First-principles data

When orthorhombic CuKS4Y2 (space group #63) is calculated with HSE06, the calculated energy gap is 1.94 eV.
When Na2MoO4 (space group I-42d) is calculated with r2SCAN, the calculated density is 2.92 g/cm³ and the cohesive energy is 4.93 eV atom⁻¹. When Na2MoO4 (cubic, H1_1 type, Fd-3m) is measured, the density is 3.6 g/cm³.
We ran r2SCAN on tetragonal NiPtSi (space group #129) and found that its shear modulus is 77.7 GPa and its elastic modulus is 209 GPa.
When tetragonal NbO6Re (space group #75) is calculated with r²SCAN+U, the average volume per atom is 13.9 Å³ per atom.